HSE06 + SOC predicts that holes in Zn2Ge2AsP3 (C2) has a maximum PF/τ at 300 K of 12 ×10¹⁰ W/(m K² s), a maximum PF/τ at 600 K of 39 ×10¹⁰ W/(m K² s) and a maximum PF/τ at 900 K of 72 ×10¹⁰ W/(m K² s).
r²SCAN + SOC predicts that cubic Ga4SbAs3 (P-43m) (remark: The undoped crystal's own electrons and holes change the coefficient by 10 μV/K or more up to 10¹⁸ per cm³ at 600 K and up to 10¹⁹ at 900 K, and the second set's often at heavier doping and lower temperature too. Those values, of which some even have their sign reversed, hang on the gap, and on giving electrons and holes the same relaxation time. r2SCAN usually makes a gap too narrow. HSE06 gives these bands a gap of 0.69 eV) has an equilibrium electron-hole pair density of the undoped crystal at 300 K of 1.8e+15 cm⁻³, an equilibrium electron-hole pair density of the undoped crystal at 600 K of 1.7e+17 cm⁻³ and an equilibrium electron-hole pair density of the undoped crystal at 900 K of 1.2e+18 cm⁻³.
r²SCAN + SOC predicts that holes in Ba4Ta2WO12 (R3m) (remark: The holes are so heavy that they may hop rather than move in bands, which the calculation assumes) has a maximum PF/τ at 300 K of 19 ×10¹⁰ W/(m K² s), a maximum PF/τ at 600 K of 24 ×10¹⁰ W/(m K² s) and a maximum PF/τ at 900 K of 25 ×10¹⁰ W/(m K² s).
r²SCAN and r²SCAN+rVV10 gives orthorhombic CdBeTe2 (Pmc21) a refractive index for light polarized along the a axis of 2.640, a nb of 2.713 and an index of refraction for c-polarized light of 2.714.
r2SCAN meta-GGA gives orthorhombic La2Ni3 (Cmce) a phonon cutoff frequency of 232 cm⁻¹.
r²SCAN+rVV10 gives monoclinic Sn5Se4 (P21/c) (at a temperature of 300 K) a 50% thermal conductivity accumulation frequency at 100 nm grain size of 25 cm⁻¹ and a 90% thermal conductivity accumulation frequency at 100 nm grain size of 76 cm⁻¹.
r2SCAN meta-GGA gives rhombohedral LaGa3(BO3)4 (R32) (at a temperature of 600 K) a median mean free path Λ of thermal energy carriers of 5.2 nm, a median velocity of the phonons responsible for heat conduction of 2.7 km s⁻¹ and a median τ of heat-carrying phonons of 2.0 ps.
HSE06 + SOC predicts that p-type conduction in triclinic Li4WO5 (P-1) has an absolute Seebeck coefficient S(T = 900 K) at doping level N = 1e+18 cm⁻³ of 862 μV/K, an absolute Seebeck coefficient S(T = 900 K) at doping level N = 1e+19 cm⁻³ of 664 μV/K, an absolute Seebeck coefficient S(T = 900 K) at doping level N = 1e+20 cm⁻³ of 466 μV/K and an absolute Seebeck coefficient S(T = 900 K) at doping level N = 1e+21 cm⁻³ of 268 μV/K.